Calculated properties

aqueous conversion of [Ce(C2O4)(H2O)7]⁺ (capped square antiprismatic, doublet, ligand bound by 2 carboxyl O) to [Ce(C2O4)(H2O)6]⁺ (dodecahedral, doublet, ligand bound by 2 carboxyl O), balanced by liquid water; ligand, in any protonation state: oxalate / r2SCAN-D4/SMD//B3LYP-D4 with no outer waters (remark: not checked against measurements; Ce's f orbital was held fixed, which can move it by several kJ/mol) / change in standard Gibbs free energy at 25 °C: 3.6 kJ/mol
aqueous conversion of [Ba(C2H4NO2)(H2O)8]⁺ (capped square antiprismatic, singlet, ligand bound by 1 carboxyl O) to [Ba(C2H4NO2)(H2O)7]⁺ (dodecahedral, singlet, ligand bound by 1 carboxyl O), balanced by liquid water; ligand, in any protonation state: glycinate / r2SCAN-D4/SMD//B3LYP-D4 with no outer waters (remark: not checked against measurements) / change in standard Gibbs free energy at 25 °C: 4.0 kJ/mol